r2SCAN+rVV10 predicts that trigonal NbMo₃S₂Se₆ [P3m1, #156] has a density of states within about 0.4 eV of the Fermi energy of 0.222 states/eV per atom.
r2SCAN+SOC gives monoclinic CaPt₄Au₈ [C2/m, #12] a density of states within about 0.4 eV of the Fermi energy of 0.457 states/eV per atom.
LDA gives an Ag-for-Au substitution (AgAu) in tetra-auricupride (AuCu) (x_Ag = 6.25%) a density of states within about 0.4 eV of the Fermi energy of 0.266 states/eV per atom.
PBEsol gives Bi substituting for Si (9-fold site) in Ta5Si3 [Fmmm] (1 in 12) a density of states within about 0.4 eV of the Fermi energy of 0.413 states/eV per atom.
PBEsol predicts that Bi substituting for Sc (6-fold site) in Sc7CBr12 [R3] (7.14% Bi) (remark: doubtful: a missing or small moment may come from starting with too little spin, or none) has a density of states within about 0.4 eV of the Fermi energy of 0.410 states/eV per atom.
r2SCAN+SOC gives tetragonal SrCuO₂ a density of states within about 0.4 eV of the Fermi energy of 0.180 states/eV per atom.
optB88-vdW gives tetragonal Ca₂ZnSn [P4/mmm, #123] a density of states within about 0.4 eV of the Fermi energy of 0.418 states/eV per atom.
optB86b-vdW gives orthorhombic FeNi₃B₂ [Fmm2, #42] a density of states within about 0.4 eV of the Fermi energy of 0.808 states/eV per atom, a spin polarization P close to the Fermi level of -22.99 % and a maximum local spin moment of 1.594 Bohr magnetons.